{"compound": "face-centered cubic Ac(111) on top of cubic LiCl(100), fit 2", "method": "r2SCAN+rVV10", "shortest distance across the interface [Å]": 3.23, "interfacial dipole energy [eV]": 0.883}